Simulation summary

Crystal  Space group  Method  Effective mass of the hole polaron [mₑ]
Ca4HfN4  P-1  DFT-r2SCAN  5.2
Ba3GaS4Cl  Pnma  r2SCAN+rVV10 and r2SCAN  3.3